Compound; Symmetry; Case; Method; Remark; Result
Ca8CdPd3 intermetallic; #89; -; MACE-MPA-0 (machine-learned potential); -; "G_Hill 14.58 GPa; modulus of elasticity (Hill average) 37.82 GPa; single-crystal elastic constant C11 53.79 GPa; single-crystal elastic constant C12 23.19 GPa; single-crystal elastic constant C13 20.68 GPa; single-crystal elastic constant C33 44.78 GPa"
copper zinc tin oxide Cu2ZnSnO4; #12; -; DFT (LDA); -; computed VBM–CBM gap 0.5 eV
ordered AlAs0.25Sb0.75; #115; -; TM; -; computed VBM–CBM gap 0.9 eV
aluminum phosphide AlP; #136; -; DFT-PBEsol; doubtful: two programs disagree under PBEsol; refractive index difference ne − no -0.044
Nb6C2N; #149; -; DFT-r2SCAN; -; "DOS within ~0.4 eV of EF 0.375 states/eV per atom; highest zone-center phonon frequency of the computed cell 641.1 cm⁻¹; ΔH_mix relative to Nb2N (P-31m) and Nb2C (P-31m) -12.54 meV/atom"
Ca2S3O3; #5; -; DFT-HSE06; -; effective mass of electrons 0.74 m_e
cesium sodium gold oxide Cs2NaAuO; #123; -; MACE-MPA-0 (machine-learned potential); -; compression modulus 17 GPa
barium manganese sulfide Ba3Mn2S6; #139; -; DFT-PBEsol; -; compression modulus 55 GPa
BAlNAs; #160; -; BEEF-vdW; -; average volume per atom 13 Å³ per atom
YKSTe; #160; -; DFT-r2SCAN; -; ΔEf -1.9 eV atom⁻¹
ordered ZrS0.5Se0.5Te; #156; -3% biaxial strain in the (0001) plane; DFT (LDA); -; "DOS within ~0.2 eV of EF 0.317 states/eV per atom; energy relative to the unstrained structure 16.24 meV/atom; direction-averaged in-plane stress σip (positive for tension) -3.391 GPa"
ordered BiSeBr0.75Cl0.25; #8; -; r²SCAN+D3(BJ); -; directionally averaged hole effective mass (harmonic mean) 1.004 m_e